First-principles data

InAl3STe5 [Cm] | rVV10 (remark: without LO-TO splitting) | top zone-centre optical mode 479 cm-1